The (110) facet of SrFeN2 [#14] (8.8 Å film) was studied in PET-OMat-S (machine-learned potential), where its surface energy per unit area equals 0.77 J/m2.
A two-dimensional (2D) nanosheet of HfZrS2Te2 [#10] (1 layer) was studied in MS0 (remark: doubtful), where its workfunction equals 5.05 eV.
Within r2SCAN-L, Ba3SrSn2O8 [#38] is found to have a m_e* of 0.39 m0.
Within rVV10, a selenium-for-niobium substitution in 2H-niobium disulphide [#194] (1 in 8) is found to have an energy of substitution of 4.52 eV.
Within r2SCAN, a neutral gallium-site vacancy in CsGaSe2 [#15] (32-atom cell) is found to have an average outward displacement of the defect's nearest neighbors of -0.120 Å and a maximum host-atom displacement of 0.819 Å.
Pt3Cu2 [R-3m] was studied in PET-MAD-S 1.6 (machine-learned potential), where its E_form equals -0.16 eV per atom.
A two-dimensional (2D) nanosheet of WSnS4 [#8] (2 layers) was studied in r2SCAN+rVV10, where its cleavage energy equals 0.33 J/m2.
The (001) facet of Tl2ReCl2Br4 [#12] (11.8 Å film) was studied in PBEsol (remark: not the ground state), where its ionization potential (IP) equals 5.43 eV.
The (10-10) facet of D019 Ni3Sn (9.1 Å film) was studied in r2SCAN, where its mean density of states in a window of roughly ±0.2 eV centred on E_F equals 1.008 states/eV per atom.
Within r2SCAN, a selenium-for-tellurium substitution in UAsTe [#129] (1 in 8) (remark: doubtful: it includes the strain energy of another functional's geometry) is found to have an energy of substitution of -0.83 eV.
Within LDA, InAl4PAs4 [Cm] (remark: doubtful: it includes the strain energy of another functional's geometry) is found to have an E_form of -0.45 eV per atom.
A neutral barium-site vacancy in NaBa3SbO6 [#167] (44-atom cell) was studied in optPBE-vdW, where its theoretical width of the largest electronic gap close to E_F equals 3.211 eV and its theoretical electronic gap between occupied and empty levels equals 0.000 eV.
Within HSE12, the (110) surface of WAgCu [I4mm] (13.5 Å film) (remark: doubtful: it includes the strain energy of another functional's geometry) is found to have a surface energy per unit area of 1.88 J/m2.
ZnCdHg3S2Te3 [#6] was studied in HSE06, where its theoretical bandgap energy equals 0.00 eV.
Sb substituting for Si (site 3 of 3) in Nb2Si3C5 [P3m1] (8.33% Sb) was studied in v2-sregTM, where its mean density of states in a window of roughly ±0.4 eV centred on E_F equals 0.342 states/eV per atom.
A calcium-for-magnesium substitution (site 2 of 2) in Mg2SnSiAs4 [#82] (1 in 10) was studied in RS-DDH, where its theoretical width of the largest electronic gap close to E_F equals 1.667 eV and its theoretical electronic gap between occupied and empty levels equals 1.667 eV.